Simulation summary

AM05 run on Cu3YBa2O8 (P4/mmm, no. 123) finished: DOS near E_F (about ±0.4 eV) = 0.525 states/eV per atom
DFT (PBEsol) run on ZrTiSe4 (P-4m2), at 1 GPa (remark: doubtful) finished: DOS near E_F (about ±0.2 eV) = 0.135 states/eV per atom
PET-OMat-S (machine-learned potential) run on Ga2CO (P3m1, no. 156), under uniaxial strain of -1% in the [11-20] direction finished: volume per atom = 12.7 A^3/atom
rev-vdW-DF2 run on SnBaO2 (Pma2, no. 28) finished: volume per atom = 19.7 A^3/atom
r2SCAN meta-GGA run on CrMoW2N4 (P-3m1, no. 164) (remark: doubtful: it includes the strain energy of another functional's geometry) finished: formation enthalpy = -0.45 eV/atom
DFT-LDA run on GeS, two-dimensional (2D) nanosheet, uniaxial strain ε_yy = +1.2%, y in-plane and ⊥ shortest lattice vector (remark: without LO-TO splitting) finished: highest optical phonon frequency at Γ = 332 cm⁻¹
DFT (PBE) run on Pt4GeSi3 (Pm, no. 6), under uniaxial strain of -0.5% in the [010] direction finished: DOS near E_F (about ±0.2 eV) = 0.247 states/eV per atom, total energy per atom referenced to zero strain = 0.151 meV/atom, uniaxial tensile stress (negative in compression) = -0.591 GPa
GFN1-xTB (tight binding) run on Si5Ge3Sn2 (R3m, no. 160), +0.75% equibiaxial strain in (0001) finished: volume per atom = 24.5 A^3/atom
PET-MAD-S 1.6 (machine-learned potential) run on In2ZnSe4 (Aem2, no. 39), -2.4% equibiaxial strain in (001) finished: total energy per atom referenced to zero strain = 5.500 meV/atom, average in-plane normal stress (+ tensile, − compressive) = -1.386 GPa
SCAN run on Ga4Al3As7 (R3m, no. 160) finished: hole effective mass (harmonic mean over directions) = 0.152 m_0
MS2 run on SnCs2GeCl6 (Pm, no. 6) finished: CBM effective mass = 2.16 m_0
r2SCAN meta-GGA run on hexagonal MoP finished: DOS near E_F (about ±0.2 eV) = 0.372 states/eV per atom, average Fermi velocity = 6.404 10⁵ m/s